First-principles data

formula; space group; system; functional; remark; E_vac − E_F [eV]
PdNiSn4 intermetallic; #14; (010) surface plane, 13.9 Å film; PBEsol; -; 4.2
TlFeS2 (thallium iron sulfide); #12; (100) surface plane, 10.1 Å film; LDA; "not the ground state; doubtful"; 4.2